{"formula": "ordered ZnS0.75Te0.25", "sg": "R3m", "xc": "LDA", "volume [Å³ per atom]": 21.1}
{"formula": "In2GaBSb2P2", "sg": "Pmm2", "xc": "PBEsol", "volume [Å³ per atom]": 23.9}